Calculated properties

r2SCAN+rVV10 gives Tl2Au2PuSe4 in C2/m a nearest neighbours (Au–Se) of 2.56 Å, a nearest neighbours (Pu–Se) of 2.85 Å and a nearest neighbours (Tl–Se) of 3.22 Å.
DFT-r2SCAN gives Rb2Ti3O7 in P21/m a nearest neighbours (Ti–O) of 1.74 Å and a nearest neighbours (Rb–O) of 2.76 Å.
r2SCAN+rVV10 gives La2InSe in Cmcm a nearest neighbours (In–In) of 2.96 Å and a nearest neighbours (La–Se) of 2.99 Å.
DFT-r2SCAN gives Ta4CoP in I422 a nearest neighbours (Co–P) of 2.47 Å and a nearest neighbours (Ta–Co) of 2.60 Å.
r2SCAN+rVV10 predicts that AcOAt in P4/nmm has a nearest neighbours (Ac–O) of 2.49 Å and a nearest neighbours (Ac–At) of 3.65 Å.
DFT-r2SCAN predicts that AgZn6Ga12 in R-3 has a nearest neighbours (Zn–Ga) of 2.58 Å and a nearest neighbours (Ag–Ga) of 2.64 Å.
DFT-r2SCAN gives Sc3CuAl3Ge2 in P-62m a nearest neighbours (Cu–Al) of 2.54 Å, a nearest neighbours (Al–Ge) of 2.62 Å and a nearest neighbours (Sc–Cu) of 2.71 Å.
DFT-r2SCAN gives Mg2Ag5Ga in Pbam a nearest neighbours (Ag–Ga) of 2.79 Å and a nearest neighbours (Mg–Ag) of 2.84 Å.
r2SCAN+rVV10 gives La7BCl12 in R-3 a nearest neighbours (La–B) of 2.72 Å and a nearest neighbours (La–Cl) of 2.86 Å.
DFT-r2SCAN predicts that ScCuAl in P-62m has a nearest neighbours (Cu–Al) of 2.49 Å and a nearest neighbours (Sc–Cu) of 2.75 Å.
r2SCAN+U+rVV10 predicts that V(C4O4)F·2H2O in P21/c has a nearest neighbours (H–O) of 0.99 Å, a nearest neighbours (C–O) of 1.25 Å and a nearest neighbours (V–F) of 1.93 Å.
DFT-r2SCAN predicts that Rb6Ge2O7 in P21/c has a nearest neighbours (Ge–O) of 1.75 Å and a nearest neighbours (Rb–O) of 2.77 Å.
r2SCAN+rVV10 gives CrSbSe4 in C2/m a nearest neighbours (Cr–Se) of 2.53 Å and a nearest neighbours (Sb–Se) of 2.65 Å.
r2SCAN+rVV10 predicts that Rb4PbU3S12 in Im-3m has a nearest neighbours (U–S) of 2.43 Å, a nearest neighbours (Pb–S) of 2.78 Å and a nearest neighbours (Rb–S) of 3.68 Å.
r2SCAN+U predicts that Li4FeHfO6 in C2 has a nearest neighbours (Fe–O) of 1.85 Å, a nearest neighbours (Li–O) of 2.03 Å and a nearest neighbours (Hf–O) of 2.04 Å.
DFT-r2SCAN predicts that AgZr2S4 in Fd-3m has a nearest neighbours (Ag–S) of 2.48 Å and a nearest neighbours (Zr–S) of 2.59 Å.